Calculated properties

Task: estimate the r2SCAN meta-GGA result for Be2BO2(BO3) [Ima2].
Answer: volume 8.4 Å^3/atom

Q: What does r2SCAN+rVV10 give for HgPoSn [P4/nmm, #129]?
A: The net magnetization is 0.00 μB per atom.

Q: What does r2SCAN meta-GGA give for F$_6$Mn$_2$Pd [P$\bar{3}$1m, #162]?
A: The heat of formation is -2.39 eV atom⁻¹.

Q: What does r2SCAN+rVV10 give for FeGaS3 [Cm]?
A: The net magnetization is 0.00 μB per atom.

Q: What does r2SCAN+rVV10 give for Li3MgMn2N3 [Imm2]?
A: The maximum on-site magnetic moment is 3.38 μB and the spontaneous magnetization is 0.00 T.

Q: What does r2SCAN meta-GGA give for K2AuAs [Cmcm, #63]?
A: The net magnetization is 0.00 μB per atom.

Task: estimate the r2SCAN+rVV10 result for CoMnS$_2$ [I$\bar{4}$2d, #122].
Answer: volumetric mass density 3.86 g/cm³, energy relative to competing phases 7 meV/atom and E$_{coh}$ 4.44 eV atom⁻¹

Task: estimate the r2SCAN meta-GGA result for AlB$_2$NaO$_5$ [P2$_1$, #4].
Answer: compression modulus 36 GPa

Q: What does r2SCAN meta-GGA give for MnS$_2$Zr [P6$_3$/mmc, #194]?
A: The volumetric mass density is 5.02 g/cm³, the E$_{coh}$ is 5.16 eV atom⁻¹ and the density of states at the Fermi level is 0.07 per eV per atom.

Q: What does HSEsol give for Cu2BH3S4 [P1, #1]?
A: The calculated band-gap energy is 3.32 eV.

Task: estimate the a fit to the RPA's screening (on r2SCAN's bands) result for CsCl-type rubidium chloride.
Answer: inverse screening length 1.31 Å⁻¹

When CrTe (P63/mmc) is measured, the ordered moment is 2.45 μB (NiAs type, for Cr) and the saturation magnetisation is 0.31 T (NiAs type, 293 K).
Task: estimate the r2SCAN meta-GGA result for NiAs-type chromium(II) telluride.
Answer: maximum on-site magnetic moment 3.86 μB, spontaneous magnetization 0.98 T, magnitude of the spin polarization at the Fermi level 100 % and E(lowest non-FM order) − E(FM) 88 meV per magnetic atom

Task: estimate the r2SCAN+rVV10 result for CoFeTe2 [P-3m1, #164].
Answer: volume 19.8 Å^3/atom

Q: What does r2SCAN+rVV10 give for Li2FeN2 [Ibam]?
A: The shear modulus μ is 53 GPa and the Young's modulus E is 132 GPa.

Q: What does r2SCAN+U give for MnO$_3$Tl$_2$ [Imma, #74]?
A: The net magnetization is 0.00 μB per atom.

Task: estimate the r2SCAN meta-GGA result for Al$_2$Rh$_2$Ti [P4/mmm, #123].
Answer: net magnetization 0.00 μB per atom